Computed values

reaction Mo(C6H6)* + O* → Mo(cyclo[CCHCHCHCHCH])* + OH* on Mo(321) by r2SCAN+rVV10//rev-vdW-DF2 (remark: the same calculation in rev-vdW-DF2 missed its lab check; the barrier may be far too high, as the path may not begin at the reactant's lowest pose) → activation barrier from the separately adsorbed reactants 1.67 eV